r²SCAN+U run on monoclinic NpKCl5 (space group C2/c) finished: magnetic moment = 0.0 μB/atom